Simulation summary

Within PBEsol, C-site Se (site 2 of 5) in orthorhombic Zr₂Ta₂MoC₅ in Imm2 (site fraction 1/15) (remark: doubtful: it relaxed to a cell whose proportions differ from the given one's by over 8%) is found to have a ΔE_sub of 1.05 eV.
Within r2SCAN, the cubic MgFeIr₂(110) surface in Fm3̄m (6.4 Å thick film) (remark: doubtful) is found to have a work function Φ of 4.52 eV.
tetragonal Ca₂PtZn₃Ga₄ in P4̄m2 was studied in BLYP, where its DOS near E_F (about ±0.4 eV) equals 0.443 states/eV per atom.
Within r2SCAN, a neutral Pt vacancy (next to 7 Al and 1 Ni) in Pt3NiCuAl7 in Amm2 (24-atom cell) is found to have a DOS near E_F (about ±0.4 eV) of 0.380 states/eV per atom.